First-principles data

Compound	Space group	Case	Functional	Remark	Result
LaRh	Cmcm	r²SCAN meta-GGA geometry, axes labelled b, c, a from longest to shortest	LAK + Boltzmann transport with a constant relaxation time	the same calculation in r2SCAN missed its lab check on Hall coefficients for a constant mean free path	ordinary weak-field Hall coefficient at 295 K (negative if electron-like) (field along a) -4.62 ×10⁻¹⁰ m³/C; ordinary weak-field Hall coefficient at 295 K (negative if electron-like) (field along b) 8.77 ×10⁻¹⁰ m³/C; ordinary weak-field Hall coefficient at 295 K (negative if electron-like) (field along c) -27.3 ×10⁻¹⁰ m³/C; ordinary weak-field Hall coefficient at 295 K (negative if electron-like) (averaged over directions) -7.72 ×10⁻¹⁰ m³/C
Ni3ZnB2	C2/m	r2SCAN structure, axes b < c < a	HSE06 + Boltzmann transport with a constant relaxation time	the same calculation in r2SCAN missed its lab check on Hall coefficients for a constant mean free path	ordinary weak-field Hall coefficient at 295 K (negative if electron-like) (averaged over directions) 0.956 ×10⁻¹⁰ m³/C